Computed values

At the DFT-r2SCAN level, the (10-10) facet of rhombohedral In4Ag2PdLa (R-3m) (4.0-Å-thick slab) shows a DOS near E_F (about ±0.2 eV) of 0.792 states/eV per atom.